First-principles data

LaAgSeTe [R-3m], (11-20) surface, thickness t = 4.7 Å
functional: DFT-r2SCAN
surface formation energy: 0.4 J/m^2

iron chromium sulfide (FeCr2S4) [C2/m], (001) surface, thickness t = 10.2 Å
functional: DFT-PBEsol
surface formation energy: 2.1 J/m^2

Cs2OsCl5Br [I4mm], (100) surface, thickness t = 3.6 Å
functional: HSE12s
largest single-site spin moment (m_max): 1.484 μ_B

CuTi2Sb3 (copper titanium antimonide) [P-4m2], Ge_Sb defect (5-fold site), substitution level 1/12
functional: DFT (LDA)
density of states N(E) averaged over approximately EF ± 0.4 eV: 0.708 states/eV per atom